formula & symmetry & case & method & remark & result \\
\hline
(001)-oriented tetragonal MnAu$_2$ surface & I4/mmm, tetragonal & 13.0 Å film & DFT (PBE) & - & N(E) within ~0.2 eV of E$_F$ 0.501 states/eV per atom; spin polarisation in the vicinity of the Fermi level -41.94 %; largest atomic spin magnetic moment 3.963 μ_B \\
In & - & (001) film, about 11 Å thick, with Sn for the outermost In & DFT (r2SCAN) & doubtful: the k-mesh, or the interpolation on it, may be too coarse & N(E) within ~0.2 eV of E$_F$ 0.461 states/eV per atom \\
(100)-oriented tetragonal La$_2$Bi surface & I4/mmm, tetragonal & 9.3 Å film & DFT (PBEsol) & - & N(E) within ~0.2 eV of E$_F$ 1.391 states/eV per atom \\
CeTe & - & (110) surface slab, about 8 Å thick, with Bi for the outermost Ce & DFT (r2SCAN) & doubtful & N(E) within ~0.2 eV of E$_F$ 0.704 states/eV per atom; spin polarisation in the vicinity of the Fermi level 49.89 % \\